Calculated properties

1. Ag1 K1 S1 [No. 63]: r2SCAN+rVV10 density 3.85 g/cm³, energy above competing phases 7 meV/atom, cohesive energy 3.17 eV/atom
2. Ba1 La1 Ni1 O6 Pa1 [No. 7]: r2SCAN+U bulk modulus 130 GPa
3. Ca3 In1 O1 [No. 221], (210) slab: DFT (r2SCAN) surface energy 0.91 J/m2
4. B4 Fe3 [No. 71]: DFT (r2SCAN) density 6.47 g/cm³, energy above competing phases 71 meV/atom, cohesive energy 5.68 eV/atom, states at Fermi level 0.26 per eV per atom
5. As2 Ca4 Cd2 Se3 [No. 164], (01-13) slab: r2SCAN+rVV10 surface energy 0.57 J/m2
6. Cs1 Ge1 P3 Si1 Sn1 [No. 12]: r2SCAN+rVV10 volume 27.2 Å³/atom
7. KBaPtBi [Ama2]: HSEsol formation energy -0.66 eV/atom
8. Bi2 Ca1 O4 [No. 135], (210) slab: DFT (r2SCAN) surface energy 0.53 J/m2
9. Y6N5 [C2/m]: DFT (r2SCAN) shear modulus 102 GPa, Young's modulus 247 GPa
10. HgCd3Zn2Te2Se4 [P-4m2]: r2SCAN+rVV10 density 6.07 g/cm³, energy above competing phases 35 meV/atom, cohesive energy 2.59 eV/atom
11. Cd3Al2Ge3O12 garnet: DFT (r2SCAN) shear modulus 82 GPa, Young's modulus 209 GPa
12. double perovskite Ca3WO6, (011) slab: DFT (r2SCAN) surface energy 1.23 J/m2